When the (100) surface plane of half-Heusler HfRuSb (terminated by a half layer of Ru over HfSb) is calculated with DFT (r2SCAN), the electron work function is 3.70 eV. When Cd on Cs's site in CsNO2 [P3121] (in equilibrium with the phases into which the crystal would decompose) is calculated with r2SCAN with HSE06 band edges (remark: further charges may be stable), the formation energy with the Fermi level at midgap is 3.51 eV. We ran DFT (r2SCAN) on a pair made of a Ge-for-Ga substitution and the H interstitial (Ge$_{\mathrm{Ga}}$–H$_{\mathrm{i}}$) in GaN (gallium nitride) and found that its metastable (2+/1+) thermodynamic transition level above the valence band edge is 2.26 eV and its metastable (1+/0) thermodynamic transition level above the valence band edge is 1.02 eV. We ran r2SCAN with HSE06 band edges on a F-for-O substitution (F$_{\mathrm{O}}$) in Bi$_3$(TeO$_6$)(BO$_3$) [P6$_3$] (site 6c at 0.21 0.75 0.34) and found that its ZPL energy for hole capture by the -1 charge state is 2.19 eV, its structural relaxation energy after a defect of charge -1 captures a hole is 1.21 eV, its average phonon energy for hole capture in charge state -1 is 47 meV, its lower bound on the Huang–Rhys factor S for hole capture in charge state -1 is 26.0, its classical hole capture barrier from the configuration coordinate diagram (initial charge -1) is 0.20 eV and its PL band maximum ħω_max for radiative capture of a VBM hole in charge state -1 is 0.98 eV. We ran r2SCAN with HSE06 band edges on a F-for-O substitution (F$_{\mathrm{O}}$) in P$_2$Te$_2$O$_9$ [Cc] (site 4a at 0.07 0.09 0.17, in the growth that favours it most) (remark: further charges may be stable) and found that its E$_f$(q = +1, E$_F$ = E$_{VBM}$) is -1.77 eV, its E$_f$(q = 0, E$_F$ = E$_{VBM}$) is 1.99 eV and its E$_f$(q = -1, E$_F$ = E$_{VBM}$) is 5.80 eV. When Mg vacancy in Mg4CdS5 [I-4m2] (site 4e at 0 0 0.4, in the growth that favours it most) is calculated with r2SCAN with HSE06 band edges (remark: further charges may be stable), the formation energy with the Fermi level at midgap is 2.03 eV. We ran DD-RSH-CAM on a Mg-for-Sb substitution (Mg$_{\mathrm{Sb}}$) in rhombohedral antimony(III) telluride [R$\bar{3}$m] and found that its (0/1-) thermodynamic transition level above the valence band edge is 0.00 eV and its (0/1-) thermodynamic transition level below the conduction band edge is 0.30 eV. When the (101) surface plane of Pd$_4$Sb [I4/m] (terminated by Pd over Pd and Sb) is calculated with DFT (r2SCAN), the γ$_{surf}$ is 1.41 J m⁻². When In on Sc's site in ScInTe3 [Cmc21] (in the growth that favours it most) is calculated with r2SCAN+rVV10 with HSE06 band edges, the formation energy with the Fermi level at midgap is 0.13 eV. When a Ge-for-As substitution (Ge$_{\mathrm{As}}$) in Rb$_2$AgAs$_3$Se$_6$ [P2$_1$/c] (site 4e at 0.34 0.54 0.37) is calculated with hybrid DFT (HSE06), the (1+/0) thermodynamic transition level above the valence band edge is 0.41 eV, the (1+/0) thermodynamic transition level below the conduction band edge is 1.72 eV, the (0/1-) thermodynamic transition level above the valence band edge is 0.84 eV and the (0/1-) thermodynamic transition level below the conduction band edge is 1.30 eV. When the (101) surface of BaAg2Sn2 [I4/mmm] (ending in half a plane of Ba over Ag) is calculated with DFT (r2SCAN), the mean of the two principal surface stresses (tension positive) is 0.6 N/m. When the (001) surface of LaPd [Cmcm] (ending in LaPd over LaPd) is calculated with DFT (r2SCAN), the electron work function is 3.02 eV.